HSE06 ΔSCF predicts that an O atom (bonded to 3 Al at 1.71 to 1.85 Å; 5.3 Å into the amorphous Al2O3 from the interface) in a stack of Al₂O₃/In₀.₅Ga₀.₅As(110) (remark: atoms' shifts narrowly missed their lab check; one small model of the interface; the alloy is an ordered stand-in) has a ΔEB(O 1s) referenced to the average line position inside the a-Al₂O₃ layer of -0.07 eV. PBEsol ΔSCF on r²SCAN+rVV10 geometries gives an O atom (bonded to N, and to Mo of the surface) of intact adsorbed N2O on p(2×1)-O/Mo(110) (0.5 ML, threefold hollow) (surface coverage 0.89 nm⁻²) (remark: not checked against measurements; at best metastable, as a reacted form is lower) an O 1s binding energy plus the adsorbate-free surface's work function minus the 1s binding energy of O bonded to N in gaseous N₂O of -5.61 eV. r²SCAN ΔSCF on r²SCAN+rVV10 geometries predicts that an O atom (in C3H9HfO3; bonded to C and Hf, and to Hf of the surface; one of 2 alike) of the adsorbed product of the step O-H* + Hf(OMe)4 → O-Hf(OMe)3* + MeOH on monoclinic HfO₂(1̄11) hydroxylated to 2.3 bridged and 2.3 terminal OH groups/nm² (surface coverage 0.76 nm⁻²) (remark: not checked against measurements; the product may have lower forms) has an O 1s binding energy shift relative to O bonded to C and Hf in gas-phase Hf(OMe)4 of 0.05 eV, an initial-state part of the O 1s shift (relative to O bonded to C and Hf in gaseous Hf(OMe)4) of 1.30 eV and a final-state (screening) part of the O 1s shift (relative to O bonded to C and Hf in gaseous Hf(OMe)4) of -1.25 eV. HSE06 ΔSCF on r²SCAN geometries predicts that a Pt_Al center in alpha-Al₂O₃ (space group R3̄c, No. 167) (charge -3, atom: O with 3 Al at 1.78 to 1.88 Å, 1 Pt at 1.96 Å and 1 O at 2.23 Å, 2.0 Å from the defect) (remark: such values missed their lab check) has a ΔBE(O 1s) vs. defect-free bulk of -1.63 eV. HSE06 ΔSCF on r²SCAN geometries gives an O atom (neighbours Zn at 2.04 Å (which has 5 O), In at 2.08 Å (5 O), In at 2.14 Å (6 O), Zn at 2.22 Å (5 O)) in amorphous In-Zn oxide (In:Zn = 2:1) (defect-free, quenched sample 1) (remark: not checked against measurements; a learned potential made the glass) an O 1s core-level binding energy shift relative to the O average in the defect-free film of -0.50 eV. PBEsol ΔSCF on r²SCAN geometries gives a Si_La center in hexagonal La₂O₃ (space group P3̄m1, No. 164) (charge +1, atom: O with 1 Si at 1.68 Å and 3 La at 2.41 to 2.42 Å, 1.7 Å from the defect) (remark: such values missed their lab check) an oxygen 1s core-electron binding energy minus its value at the same site in the defect-free lattice of 1.34 eV and an O 1s core-level shift with respect to the site-averaged pristine bulk value of 1.46 eV. r²SCAN ΔSCF gives an O atom (of a hydroxyl; neighbours Ga at 1.98 Å (which has 5 O), In at 2.29 Å (5 O), In at 2.57 Å (4 O); H at 0.976 Å; 0.98 Å from the defect) at interstitial H (charge -1; as a hydroxyl; nearest metals Ga at 2.6 Å, Ga at 2.6 Å, In at 2.8 Å, Ga at 3.1 Å and Ga at 3.1 Å) in amorphous oxide of In and Ga in the atomic ratio 1:5 (remark: a learned potential made the glass; metals trap two of the electrons, and in HSE06 such forms are almost never as stable as charge +1; without the cell's charged background, about 0.2 eV higher per unit of positive charge) an O 1s core-level binding energy shift relative to the O average in the defect-free film of 0.24 eV. PBEsol ΔSCF on HSE06 geometries gives an O atom (bonded to 1 Si at 1.66 Å and 1 Al at 1.82 Å with an angle of 129°; 1.1 Å into the amorphous Si3N4 from the interface) in a stack of amorphous Al₂O₃/amorphous Si₃N₄ heterostructure (remark: atoms' shifts narrowly missed their lab check; one small model of the interface; the band offset between the layers probably has the wrong sign) a ΔEB(O 1s) referenced to the average line position inside the a-Al₂O₃ layer of -1.35 eV, an initial-state contribution to the O 1s core-level shift relative to the mean line inside the amorphous Al₂O₃ of -0.87 eV and a final-state part of the O 1s CLS (vs. a-Al₂O₃ interior mean) of -0.48 eV. r²SCAN ΔSCF gives an O atom (neighbours Ga at 1.90 Å (which has 4 O), Zn at 1.97 Å (3 O), Zn at 2.05 Å (4 O), Zn at 2.13 Å (4 O); 3.48 Å from the defect) at interstitial H (charge -1; as H on metal; nearest metals Zn at 1.7 Å, Zn at 1.9 Å, Zn at 2.3 Å, Zn at 2.8 Å and Zn at 3.0 Å) in amorphous oxide of Ga and Zn in the atomic ratio 1:1 (remark: not checked against measurements; a learned potential made the glass; usually not the lowest form at this charge; includes a lasting rearrangement of the glass; without the cell's charged background, about 0.2 eV higher per unit of positive charge) an O 1s core-level binding energy shift relative to the O average in the defect-free film of 0.26 eV. r²SCAN ΔSCF predicts that an O atom (of a hydroxyl; neighbours Ga at 1.93 Å (which has 5 O), In at 2.33 Å (4 O); H at 0.975 Å; 0.98 Å from the defect) at interstitial H (charge -1; as a hydroxyl; nearest metals Ga at 2.5 Å, Ga at 2.6 Å, Zn at 2.6 Å, In at 2.8 Å and Ga at 2.8 Å) in amorphous InGaZnO_x (In/Ga/Zn molar ratio 1/2/1) (remark: a learned potential made the glass; it may ionize in a larger cell; metals trap two of the electrons, and in HSE06 such forms are almost never as stable as charge +1; without the cell's charged background, about 0.2 eV higher per unit of positive charge) has an O 1s core-level binding energy shift relative to the O average in the defect-free film of -0.06 eV. PBEsol ΔSCF on HSE06 geometries gives an O atom (bonded to 1 Si at 1.71 Å and 2 Al at 1.84 to 2.07 Å; 4.3 Å from the defect's centre; 0.9 Å into the amorphous Al2O3 from the interface) at an O vacancy (charge +2; 0.5 Å into the amorphous SiO2 from the interface) in a stack of amorphous Al2O3 on amorphous SiO2 (remark: atoms' shifts narrowly missed their lab check; one small model of the interface) an EB − ⟨EB⟩ for O 1s (average taken inside the amorphous Al₂O₃ without the defect) of 2.09 eV, an O 1s ΔBE (initial-state part, ref. mean BE inside a-Al₂O₃ without the defect) of 2.17 eV and a core-hole relaxation contribution to the O 1s chemical shift vs. the defect-free a-Al₂O₃ interior average of -0.08 eV. PBEsol ΔSCF on r²SCAN+rVV10 geometries gives an O atom (in C4H12NO3Si; bonded to C and O; accepting an H bond from O) of the adsorbed product of the step O-SiMe2(NMe2)* + O3 → O-SiMe(NMe2)(CH2-OOOH)* (earlier: SiMe2(NMe2)2 binds at O-H and loses NMe2 as HNMe2) on (101) face of alpha-cristobalite SiO₂ carrying 4.9 hydroxyls per square nanometre as single silanols (surface coverage 0.61 nm⁻²) (remark: not checked against measurements; the product may have lower forms) an O 1s core-level shift (CLS) from O bonded to O in the free O₃ molecule of -2.47 eV. HSE06 ΔSCF gives an O atom (bonded to 3 Ga at 1.83 to 1.95 Å; 2.9 Å from the defect's centre; 3.5 Å into the β-Ga2O3 from the interface) at an O vacancy with added H (charge +1; 1.0 Å into the β-Ga2O3 from the interface) in a stack of β-Ga₂O₃(2̄01) capped with amorphous Al₂O₃ (remark: atoms' shifts narrowly missed their lab check; one small model of the interface; the glass has partly ordered) an O 1s binding energy shift with respect to the same atom without the defect of 0.38 eV. HSE06 ΔSCF on r²SCAN+rVV10 geometries gives an O atom (in Cl2MoO2; bonded to Mo, and to Si of the surface) of reacted MoO2Cl2 (inserted into a surface Si-Si bond) on OH/H-terminated Si(100)-(2×1) (one of each per dimer, all OH on the same side of the dimer row) (surface coverage 0.85 nm⁻²) (remark: not checked against measurements; other products may be lower; less sure, as electrons probably drifted into a level that the hole pulls down) an O 1s CLS vs. Mo-bonded O in gas-phase MoO₂Cl₂ of -2.66 eV. r²SCAN ΔSCF predicts that an O atom (of a hydroxyl; neighbours Zn at 2.00 Å (which has 4 O), In at 2.33 Å (5 O), In at 2.48 Å (4 O); H at 0.971 Å; 0.97 Å from the defect) at interstitial H (charge -1; as a hydroxyl; nearest metals Zn at 2.5 Å, In at 2.8 Å, Ga at 2.9 Å, In at 2.9 Å and Ga at 3.5 Å) in underdense amorphous InGaZnO₄ of density 4.75 g/cm³ (remark: a learned potential made the glass; it may ionize in a larger cell; metals trap two of the electrons, and in HSE06 such forms are almost never as stable as charge +1; includes a lasting rearrangement of the glass; without the cell's charged background, about 0.2 eV higher per unit of positive charge) has an O 1s core-level binding energy shift relative to the O average in the defect-free film of 0.84 eV. PBEsol ΔSCF on r²SCAN+rVV10 geometries predicts that an O atom (bonded to H and C; donating an H bond to O) of intact adsorbed acetylacetone (enol) on clean GaAs(110) (surface coverage 0.74 nm⁻²) (remark: not checked against measurements; less sure, as electrons probably drifted into a level that the hole pulls down) has a core-level O 1s binding-energy shift (relative to O bonded to H and C in gaseous Hacac) of -0.06 eV. r²SCAN ΔSCF predicts that an O atom (of a hydroxyl; neighbours Zn at 2.03 Å (which has 3 O), In at 2.18 Å (5 O), In at 2.36 Å (6 O); H at 1.002 Å; 1.0 Å from the defect) at interstitial H (charge -1; as a hydroxyl; nearest metals Zn at 2.4 Å, In at 2.6 Å, Zn at 2.6 Å, In at 2.7 Å and Zn at 2.9 Å) in amorphous InGaZnO_x (In/Ga/Zn molar ratio 5/1/3) (remark: a learned potential made the glass; it may ionize in a larger cell; metals trap two of the electrons, and in HSE06 such forms are almost never as stable as charge +1; includes a lasting rearrangement of the glass; without the cell's charged background, about 0.2 eV higher per unit of positive charge) has an O 1s core-level binding energy shift relative to the O average in the defect-free film of 0.90 eV. PBEsol ΔSCF on HSE06 geometries predicts that an O atom (bonded to 1 H at 0.98 Å, 1 Si at 1.68 Å and 1 Ga at 1.92 Å; bonded to the added H; 2.9 Å into the amorphous SiO2 from the interface at the N face (000-1) of GaN) at interstitial H (charge +1; 3.6 Å into the amorphous SiO2 from the interface at the N face (000-1) of GaN) in a stack of SiO₂ on polar-face GaN (remark: atoms' shifts narrowly missed their lab check; one small model of the interface) has an EB − ⟨EB⟩ for O 1s (average taken inside the amorphous SiO₂ without the defect) of 1.80 eV, an O 1s ΔBE (initial-state part, ref. mean BE inside a-SiO₂ without the defect) of 2.13 eV and a core-hole relaxation contribution to the O 1s chemical shift vs. the defect-free a-SiO₂ interior average of -0.33 eV. LAK ΔSCF on r²SCAN geometries predicts that an O atom (bonded to 2 Si at 1.62 to 1.71 Å with an angle of 96°; 2.5 Å from the defect's centre; 3.8 Å into the amorphous SiO2 from the electrode's outer plane) at interstitial H (2.0 Å into the amorphous SiO2 from the electrode's outer plane) in a stack of sandwich of non-crystalline SiO₂ between TiN(001) slabs (oxygen content raised by 1.7 atoms per nm²) (remark: atoms' shifts narrowly missed their lab check; one small model of the interface; the shift's zero is unsure by a few tenths of an eV) has an O 1s XPS chemical shift from the mean binding energy 3–5.5 Å from the metal electrode in defect-free amorphous SiO₂ of -1.27 eV. PBEsol ΔSCF on HSE06 geometries gives an O atom (bonded to 3 Hf at 2.10 to 2.14 Å; 3.4 Å from the defect's centre; 2.3 Å into the amorphous HfO2 from the interface) at a Si dangling bond (backed by three Si) with P in place of the Si (charge 0; 0.5 Å into the Si from the interface) in a stack of HfO₂/Si(001) (remark: atoms' shifts narrowly missed their lab check; one small model of the interface) an O 1s binding energy shift with respect to the same atom without the defect of -0.02 eV, an O 1s ΔBE, initial-state part (with defect minus without, same atom) of -0.02 eV and a final-state contribution to the O 1s core-level shift relative to the same atom without the defect of 0.00 eV. HSE06 ΔSCF on r²SCAN geometries predicts that an O atom (neighbours Ga at 1.84 Å (which has 4 O), Ga at 1.92 Å (3 O), In at 2.14 Å (5 O); 3.29 Å from the defect) at an O vacancy holding one H (charge -1; as H on metal; the missing O was bonded to 3 Ga; nearest metals Ga at 1.6 Å, Ga at 1.8 Å, Ga at 2.1 Å, Ga at 3.4 Å and Ga at 3.6 Å) in amorphous In-Ga-Zn oxide (In:Ga:Zn = 1:3:2) (remark: not checked against measurements; a learned potential made the glass; metals trap two of the electrons, and in HSE06 such forms are almost never as stable as charge +1; without the cell's charged background, about 0.2 eV higher per unit of positive charge) has an O 1s core-level binding energy shift relative to the O average in the defect-free film of -0.26 eV. r²SCAN ΔSCF predicts that an O atom (neighbours Zn at 1.94 Å (which has 4 O), Zn at 1.96 Å (4 O), Zn at 1.97 Å (4 O), Zn at 2.05 Å (5 O)) in amorphous In-Ga-Zn oxide (In:Ga:Zn = 1:1:4) (defect-free, quenched sample 4) (remark: not checked against measurements; a learned potential made the glass) has an O 1s core-level binding energy shift relative to the O average in the defect-free film of -0.13 eV. r²SCAN ΔSCF predicts that an O atom (neighbours Zn at 1.94 Å (which has 4 O), In at 2.16 Å (7 O), In at 2.20 Å (6 O), In at 2.20 Å (7 O); 3.12 Å from the defect) at an O vacancy holding one H (charge +1; as H on metal; the missing O was bonded to 2 In, 1 Ga and 1 Zn; nearest metals Zn at 1.8 Å, In at 2.0 Å, In at 2.1 Å, Ga at 2.8 Å and Ga at 3.5 Å) in amorphous In-Ga-Zn oxide (In:Ga:Zn = 3:1:2) (remark: not checked against measurements; a learned potential made the glass; without the cell's charged background, about 0.2 eV higher per unit of positive charge) has an O 1s core-level binding energy shift relative to the O average in the defect-free film of -0.41 eV. PBEsol ΔSCF on r²SCAN+rVV10 geometries gives an O atom (bonded to H and C, and to W of the surface) of intact adsorbed HCOOH on clean W(110) (surface coverage 0.88 nm⁻²) (remark: not checked against measurements) an oxygen 1s binding energy plus the work function of the adsorbate-free surface, relative to the 1s binding energy of oxygen bonded to hydrogen and carbon in HCOOH vapor of -2.39 eV.